DFT results

| Crystal | Space group | Case | Functional | Remark | Substitution energy [eV] |
|---|---|---|---|---|---|
| HfIr3 | Pm-3m | Ti substituting for Hf, 1 in 8 | DFT-LDA | doubtful: it includes the strain energy of another functional's geometry | 0.49 |
| zincblende aluminum nitride | - | P dopant on a N site, 1 in 27 | DFT (PBEsol) | - | 4.35 |